Calculated properties

r2SCAN meta-GGA run on Sr2VN3 (C2/c) finished: electronic part of the relative permittivity (εel) = 6.10, lattice contribution to the permittivity ε_latt = 12.1, n = 2.47, birefringence magnitude = 0.194, below-gap reflectance = 0.180, electronic contribution to the polarizability = 14.5 Å³ per formula unit
r2SCAN meta-GGA run on cubic YCd3 (Fm-3m, cubic) finished: highest phonon energy ħω_max = 22 meV